Simulation summary

With PBEsol, we obtain for a sheet of HfZr<sub>2</sub>S<sub>6</sub> (+3% in-plane uniaxial strain perpendicular to the shortest lattice vector, other dimensions fixed) an energy relative to the unstrained cell of 7.882 meV/atom and a uniaxial stress, positive in tension of 2.246 N/m.